Simulation summary

A (112̄0) slab of rhombohedral KScSeTe (R3m) (8.2 Å slab) was studied in HSE06, where its VBM depth below vacuum equals 5.0 eV.
A (112̄0) slab of rhombohedral Ba₂PtNi (R3m) (8.6 Å slab) was studied in optPBE-vdW, where its magnetic moment equals 0.0 μB per atom.
A (110) slab of cubic HfTiMoCo (F4̄3m) (4.4 Å slab) was studied in HSEsol, where its calculated band gap equals 0.0 eV.
Within EAM (force field), a (100) slab of monoclinic Ag₂Al (C2/c) (7.1 Å slab) is found to have a surface energy per unit area of 1.1 J/m².